DFT results

clean (111) surface of nickel, surface Ni atom (bonded to 2 H and 9 Ni; 0.1 Å above the adsorbate-free surface's top heavy atom) beside the adsorbed product of the step H2 → H* + H* (H2 dissociates at a bond to H), surface coverage 1.20 nm⁻²
functional: r2SCAN+rVV10
remark: the product may have lower forms
shortest Ni-H bond distance: 1.67 Å
longest Ni–H bond length: 1.68 Å
min. Ni-Ni bond distance: 2.45 Å
longest Ni–Ni bond: 2.49 Å